Calculated properties

With DFT-r2SCAN, we obtain for V2Fe4H (P4/mmm) a current spin polarization of 14 %, a lowest plasma frequency ωp along any direction of 3.69 eV, a max. eigenvalue of the ωp tensor of 4.47 eV, a resistivity × mean free path (ρλ) of 11.9 10⁻¹⁶ Ω m², a ρλ along the best axis of 10.7 10⁻¹⁶ Ω m² and a resistivity times electron mean free path along the axis where the product is largest of 15.3 10⁻¹⁶ Ω m².
With r²SCAN+rVV10, we obtain for In2GaAl5As8 (P-42m, tetragonal) an enthalpy of formation of -0.5 eV/atom.
Calculations on RbPd4S2 (Cmmm) with r²SCAN+rVV10, from the Fermi surface yield an average unscreened plasma frequency of 2.53 eV.
Calculations on CsCo2TaSe6 (Cm, monoclinic) (non-spin-polarized) with DFT-r2SCAN yield an enthalpy of formation of -0.7 eV/atom.
Calculations on YScO3 (Pnma) with DFT-r2SCAN yield a modulus of elasticity in shear of 89 GPa and a Young's modulus of 230 GPa.
With the Bethe-Salpeter equation (on r²SCAN's bands), we obtain for Rb2HfSe3 (Cmcm, orthorhombic) a total oscillator strength of the first bright excitonic transition of 1.01 per nm³, an oscillator strength of the first bright exciton along its strongest polarization direction of 3.0 per nm³, an Eb^BSE (lowest singlet exciton) of 0.548 eV, an energy difference ΔE between the lowest bright exciton and the lowest singlet state of 0.000 meV and an E(first non-dark singlet) − E(S1) of 0.000 meV.
With PBE with independent particles and HSE06's gap, where absorption reaches 1 per μm, we obtain for K2HgSiS4 (I-4, tetragonal) (gap: HSE06, wavelength: 1064, thickness: 500) (remark: by direct transitions alone, 0.23 eV above the indirect gap) a photon energy at which the absorption coefficient reaches 1 μm⁻¹ of 3.20 eV.
Calculations on Pd2Be2Ge (I4/mmm, tetragonal) with DFT-r2SCAN yield a net magnetic moment μ of 0.0 μB/atom.
With DFT-HSE06, we obtain for BeCN2 (I-4m2, tetragonal) a calculated bandgap of 5.1 eV.
Calculations on Cs3LaOBr4 (Immm) with DFT-r2SCAN yield a D_calc of 4.56 g/cc, a ΔE vs. competing phases of 26 meV/atom and a cohesive energy of the solid of 3.99 eV/atom.
With r²SCAN with spin-orbit coupling, we obtain for rock-salt PbSe a signed inversion gap at the r2SCAN level (positive if normal, negative if inverted) of 0.05 eV.
With an independent-particle absorption spectrum (r²SCAN, shifted to HSE06's gap), we obtain for In2(BF4)F (P-1, triclinic) a birefringence Δn at 589 nm of 1.112, a n at 589 nm of 2.22 and a calculated blueshift of the optical absorption onset from the electronic band gap of 0.15 eV.
With DFT-r2SCAN, we obtain for K2Ba13S14 (I4/m, tetragonal) a D_calc of 3.85 g/cc, a ΔE vs. competing phases of 50 meV/atom and a cohesive energy of the solid of 4.65 eV/atom.
With DFT-PBEsol, we obtain for BaCd2In2 (I4/mmm, tetragonal) (wavelength: 300, thickness: 10) a minimum plasma frequency over polarization directions of 4.59 eV, a 300 nm reflectivity of 69 %, a negative of the ratio of the real to the imaginary part of the permittivity at 300 nm of 1.34, a CIELAB L* of 79, a CIELAB a* of 2 and a CIELAB b* of -5.
Calculations on SnNbS2 (P6_3/mmc, hexagonal) with DFT-r2SCAN yield an enthalpy of formation of -1.0 eV/atom.
Calculations on CsTaO3 (R3m, rhombohedral) with DFT-r2SCAN yield an electronic dielectric permittivity εel (r2SCAN meta-GGA) of 4.60.